Calculated properties

1. film of P63/mmc Ru(10-10) on Cmcm YSi(010), coincidence cell 2: r2SCAN+rVV10 work of separation W_sep 4.19 J m-2, shortest interfacial contact distance 2.44 Å, contact potential difference 2.36 eV
2. film of R-3m KPrTe2(0001) on P63/mmc MoTe2(0001): r2SCAN+rVV10 work of separation W_sep 0.225 J m-2, shortest interfacial contact distance 3.46 Å, interfacial dipole shift -1.53 eV